Simulation summary

trigonal Ca2HN in P-3m1, sheared by +4.5% between the [11-20] and [1-100] axes
functional: LDA
energy relative to the unstrained cell: 4.544 meV/atom
shear stress: 2.130 GPa

GeSi2N4 in Pm, +0.8% uniaxial strain along [001]
functional: HSE06@PBE
theoretical band gap: 5.21 eV

rhombohedral Li2NbPS6 in R3, +1% [1-100] uniaxial strain
functional: PBE+D3(BJ)
energy relative to the unstrained cell: 0.242 meV/atom
uniaxial stress, positive in tension: 0.532 GPa

tetragonal ordered Ba0.5Ca0.5HfO3 in P4/mmm
functional: PW91
formation energy: -3.42 eV/atom

orthorhombic GaIn2PSb2 in Imm2
functional: TPSS
remark: doubtful: it includes the strain energy of another functional's geometry
formation energy: -0.08 eV/atom

tetragonal N11Si6Y3 in P4bm, (001) in-plane biaxial strain of -1.5%
functional: r2SCAN
volume: 11.6 Å³/atom

tetragonal ordered Ba0.5Sr0.5Hf0.5Zr0.5O3 in P42/mmc
functional: HSEsol
theoretical band gap: 4.92 eV

SrPtAs in P63/mmc, -3.6% uniaxial strain along [1-100]
functional: PBE
mean transverse strain: 1.367 %

rhombohedral ordered Sn2.5Ge0.5C2 in R3m
functional: PET-OMAD-S (machine-learned potential)
remark: doubtful: it relaxed to a cell whose proportions differ from the given one's by over 8%
elastic constant C44: 37.09 GPa
Poisson's ratio (Hill average): 0.319
longitudinal speed of sound in a polycrystal: 4.893 km/s
transverse speed of sound in a polycrystal: 2.524 km/s
elastic Debye temperature: 321.6 K

rhombohedral ordered Al0.5In0.5N in R-3m
functional: PBE
theoretical smallest direct gap: 2.363 eV
measured: Al0.5In0.5N (alloy, wurtzite, P63mc): optical gap = 2.56 eV (film, sputtered on sapphire, degenerate n-type 10^20-10^21 cm-3, Burstein-Moss shifted)

In3AlNSb3 in Pmm2, +0.5% biaxial strain in the (001) plane
functional: PET-OMat-S (machine-learned potential)
volume: 28.9 Å³/atom

Ta3Ga2 in P4/mbm
functional: PBE
volume: 16.8 Å³/atom